First-principles data

Formula; Space group; Method; Largest persistent d-electron local moment in the paramagnet [μ_B]; Instantaneous d-shell moment (maximum over sites) [μ_B]; Quasiparticle mass renormalisation
Ni4BiSn2Sb; I4/mmm, No. 139; PBEsol+DMFT; 0.064; 0.959; 1.229
NbSiC2; Pmc21, No. 26; PBEsol+DMFT; 0.083; 1.652; 1.071